Computed values

DD-PBE0 on HSE06 geometries predicts that Al-site Ta (TaAl) in aluminum nitride (AlN) (charge -1, spin 3/2, about Cs symmetry, nucleus: N with 4 Al at 1.85 to 1.91 Å, 3.53 Å from the atom with the most spin) (remark: sensitive to the k-mesh) has an isotropic hyperfine parameter A_iso of ¹⁴N of 12.2 MHz, a ¹⁴N anisotropic hyperfine constant b (A∥ = a + 2b) of 0.90 MHz, a ¹⁴N nuclear quadrupole coupling constant of -0.28 MHz and a Voronoi spin population of the atom of 0.076 electrons.
PBEsol on HSE06 geometries predicts that Ga-site B adjacent to an interstitial F atom (B_{Ga}–Fᵢ) in gallium nitride (GaN) (charge 0, spin 1/2, about Cs symmetry, nucleus: N with 4 Ga at 1.90 to 1.96 Å, 2.63 Å from the atom with the most spin, mean of 2 alike) has an isotropic hyperfine parameter A_iso of ¹⁴N of 6.98 MHz, a ¹⁴N anisotropic hyperfine constant b (A∥ = a + 2b) of 2.22 MHz, a ¹⁴N nuclear quadrupole coupling constant of -0.65 MHz and a Voronoi spin population of the atom of 0.040 electrons.